formula	symmetry	case	theory	electron work function [eV]
H8HfSc3 (111)	Pm-3m	-	r²SCAN	3.2
ThNi2	P6/mmm	(11-22) surface, no spin	r²SCAN	3.3